Calculated properties

r²SCAN-D4/SMD//B3LYP-D4 predicts that GeH(GeH3)2-GeH3 + HF + H3O⁺ in water, Ge-Ge bond cleavage (cluster model of germanium) (3 additional explicit waters, 1 M preassociated etchant, dissociative mechanism) (remark: this method missed its lab check) has a Gibbs energy of the first transition state relative to the separated reactants (Ge-Ge breaks and 2 H transfers, 25 °C) of 165.1 kJ/mol, a ΔG of INT relative to isolated reactants at 25 °C (bond broken, vacated site empty) of 132.0 kJ mol⁻¹ and a ΔGPC relative to isolated reactants (T = 25 °C) of 43.0 kJ mol⁻¹.
r²SCAN-D4/SMD//B3LYP-D4 gives the reaction of HF with Sc(OH)2(H2O)–NHSc(OH)2(H2O) (model compound for ScN) that cleaves the Sc–N linkage in aqueous solution (pathway with the entering group first bound to the metal, at 1 M etchant with 3 more explicit waters) (remark: this method missed its lab check; includes the metal's uptake of water; the metal may hold too few waters; forms with a further bridge, which can be much lower, were left out) a G_rel of the 1st TS (forming Sc–F bond, 25 °C, zero at separated reactants) of -62.6 kJ mol⁻¹, a free-energy change from the separated reactants to the second transition state (Sc–N bond scission accompanied by hydrogen transfer) at 25 °C of -74.5 kJ mol⁻¹ and a ΔGPC relative to isolated reactants (T = 25 °C) of -176.3 kJ mol⁻¹.